Simulation summary

With rev-vdW-DF2//r²SCAN+rVV10, we obtain for the reaction Ru(tmm)(CO)3 → Ru(tmm)(CO)2* + CO* (Ru(tmm)(CO)3 = tricarbonyl(trimethylenemethane)ruthenium) at a full inhibitor layer of 1-hexene (bound by BuCHCH2 → C6H11* + ½ H2; 4.4 per nm²) on Ru(0001) (clean surface) (lateral cell area: 1.57 nm²) (remark: not checked against measurements; an unconfirmed saddle; the inhibitors move aside, over an unknown barrier; the top may be a constrained point on the way into the layer) a saddle-point energy relative to the isolated reactants of 0.38 eV, a surface reaction barrier starting from the adsorbed state of 0.82 eV and an ETS(inhibited) − ETS(uninhibited), each at its best site of 3.71 eV.
Calculations on the reaction Mo(NMe2)4 → C8H23MoN4* + H* (by C-H scission; Mo(NMe2)4 = tetrakis(dimethylamido)molybdenum) at a full inhibitor layer of butanethiol (bound by BuSH → C4H9S* + ½ H2; 6.1 per nm²) on W(110) (clean surface) (lateral cell area: 1.48 nm²) with r²SCAN+rVV10 (remark: not checked against measurements; from a constrained structure, not a true saddle) yield a saddle-point energy relative to the isolated reactants of 7.07 eV, a surface reaction barrier starting from the adsorbed state of 7.52 eV and an ETS(inhibited) − ETS(uninhibited), each at its best site of 11.45 eV.
With HSE06-D3(BJ)//r²SCAN+rVV10, we obtain for the reaction O-H* + Hf(NMe2)4 → O-Hf(NMe2)3* + HNMe2 (Hf(NMe2)4 = tetrakis(dimethylamido)hafnium) at a full inhibitor layer of butanoic acid (bound by nPrCOOH + OH* → C4H7O2* + H2O; 5.0 per nm²), less one molecule per cell, on amorphous HfO2 surface with an OH density of 6.7 nm⁻² (lateral cell area: 1.19 nm²) (remark: not checked against measurements; a surface atom is drawn up, over an unknown barrier; an unconfirmed saddle; one patch of a glass that a learned potential made; the top may be a constrained point on the way into the layer) a saddle-point energy relative to the isolated reactants of 0.54 eV, a surface reaction barrier starting from the adsorbed state of 1.43 eV and an ETS(inhibited) − ETS(uninhibited), each at its best site of 2.59 eV.
Calculations on the reaction [C4H7O2]* + Ru(EtCp)2 → EtCp* + [C4H7O2]Ru(EtCp)* (Ru(EtCp)2 = bis(ethylcyclopentadienyl)ruthenium) at a full inhibitor layer of butanoic acid (bound by nPrCOOH → C4H7O2* + ½ H2; 5.6 per nm²) on clean TiN (100) facet (lateral cell area: 1.78 nm²) with optB88-vdW//r²SCAN+rVV10 (remark: not checked against measurements; from a constrained structure, not a true saddle) yield a saddle-point energy relative to the isolated reactants of 7.35 eV and a surface reaction barrier starting from the adsorbed state of 8.15 eV.